Al2 Co1 Ir2 Pd1 Ti2 in P4̄m2 by r2SCAN -> mean Co spin magnetic moment including the spin polarization it induces 1.57 Bohr magnetons